Simulation summary

fluorite cadmium fluoride [#225], -3% strain applied along the [110] axis | r2SCAN | electron effective mass 0.40 m_e [measured: unstrained CdF2 (Fm-3m): electron mass 0.4 m_e]
ordered Sn0.375Ge0.625 [#215] | GFN1-xTB (tight binding) | shear modulus (Hill average) 24.12 GPa | Young's modulus (Hill average) 64.61 GPa | elastic constant C11 92.15 GPa | elastic constant C12 54.67 GPa | elastic constant C44 28.55 GPa | Poisson's ratio (Hill average) 0.340